DFT results

amorphous Si3N4, surface groups: 4.3 NH2/nm² + 4.3 NH/nm², reaction N-H* + Ru(tmm)(CO)3 → N-Ru(CO)3(tmm·H)* (Ru(tmm)(CO)3 = tricarbonyl(trimethylenemethane)ruthenium) at a full inhibitor layer of 2,2,6,6-tetramethyl-3,5-heptanedione (enol) (bound by Hthd + NH2* → C11H19O2* + NH3; 1.7 per nm²), 1.16 nm² periodic slab model | ωB97M-V//r2SCAN+rVV10 (remark: not checked against measurements; from a constrained structure, not a true saddle; its edge-sharing tetrahedra may be unusually reactive; one patch of a glass that a learned potential made; the slab has a lower form) | energy of the transition state with respect to the separated reactants 3.73 eV | activation barrier from the adsorbed state 4.32 eV | ΔETS = ETS(with inhibitor) − ETS(without inhibitor), best site on each surface 3.18 eV
hydrogen-passivated Si(100)-2×1 surface with a single H on every dimer atom, Al atom (in C6H19AlN3; bonded to 3 N, and to Si of the surface) of reacted Al(NMe2)3 (turned into C6H19AlN3 (with H from the slab, on Si)), adsorbed at a surface density of 0.85 × 10¹⁴ per cm² | r2SCAN+rVV10 (remark: other products may be lower) | smallest bonded Al–N distance 1.80 angstrom | maximum bond distance r_max(Al–N) 2.02 angstrom | d(Al–Si_surf) 2.49 angstrom | vertical distance above the highest heavy atom of the adsorbate-free surface 2.6 angstrom